Calculated properties

LiMgB3C3 (R-3c) | DFT-r2SCAN | density: 2.35 g/cm³ | energy above competing phases: 35 meV/atom | cohesive energy: 5.86 eV/atom